| Crystal | System | Functional | Shortest distance from the central cobalt atom to a ligand carbon atom [Å] | Longest Co(center)–C(ligand) distance [Å] | Co–N interatomic distance [Å] | C–Co–C interatomic angle [degrees] | Smallest C-Co-C2Me2 angle [degrees] | Largest C-Co-C2Me2 angle [degrees] |
|---|---|---|---|---|---|---|---|---|
| gaseous Co(C2Me2)(CO)2(NO) | name: (2-butyne)dicarbonyl(nitrosyl)cobalt | ωB97X-D3(BJ) | 1.829 | 2.191 | 1.712 | 102 | 105 | 106 |